A neutral missing Ge atom in GeSi7 (Pmn2_1) (32-atom cell) was studied in r2SCAN, where its average displacement of first-nearest-neighbor atoms away from the defect site equals -0.585 Å and its max. displacement of host atoms equals 2.111 Å.